Formula & Case & Theory & Remark & Result \\
\hline
Pt diffusion along the coincidence interface of Rh(111) with O-terminated α-quartz SiO2(0001) & matched at 13:4 surface cells, rotated by 13.9°, SiO2 strained by -1.5% and -1.5% & RPBE & the same calculation in r2SCAN missed its lab check; an idealized interface & segregation energy from the Rh lattice interior, most stable bulk site as reference (negative = stable segregation) -0.17 eV \\
Mo at the Σ3 (112) symmetric tilt boundary with a [1-10] tilt axis in fcc rhodium & solute coverage 1.41 atoms/nm² & GGA-PBEsol & the same calculation in r2SCAN missed its lab check; the solute's site lies off the boundary plane & strongest-binding-site segregation energy, relative to the most stable site in bulk Rh (negative if bound) 0.05 eV \\